Simulation summary

| Compound | Symmetry | Theory | Elastic constant C13 [GPa] | Elastic constant C33 [GPa] | Elastic constant C44 [GPa] | Poisson's ratio (Hill average) | Longitudinal speed of sound in a polycrystal [km/s] | Transverse speed of sound in a polycrystal [km/s] |
|---|---|---|---|---|---|---|---|---|
| AgPdSr2 | P4/mmm, #123 | HISS | 19.54 | 53.96 | 13.43 | 0.294 | 3.061 | 1.653 |
| In2SiZr | I4/mmm, #139 | HSE06 | 47.75 | 153.4 | 34.93 | 0.298 | 4.658 | 2.497 |